Formula; Case; Theory; Remark; Result
amorphous SiO2 with 4.1 OH per nm²; reaction O-H* + Si(nPr)Cl3 → O-Si(nPr)Cl2* + HCl (first ligand exchange), 1.45 nm² cell; rev-vdW-DF2//r2SCAN+rVV10; "not checked against measurements; one patch of a glass that a learned potential made"; "ΔE_ads before reaction (negative if bound) -0.73 eV; energy of reaction between isolated reactants and isolated products -0.32 eV; E_rxn at the most stable site found (separated products vs. separated reactants) -0.65 eV; ΔE_rxn from the separated reactants to the adsorbed products, prior to desorption -0.61 eV; desorption energy E_des (gaseous product) 0.29 eV"
bare Si(001)-2×1 surface; reaction PH2C(CH3)3(g) → PHC(CH3)3* + H* (dissociative adsorption) at the two atoms of one dimer (bare Si and bare Si), 2.36 nm² supercell; rev-vdW-DF2//r2SCAN+rVV10; not checked against measurements; "ΔE_ads before reaction (negative if bound) -1.60 eV; energy of reaction, from isolated reactants to product -2.27 eV"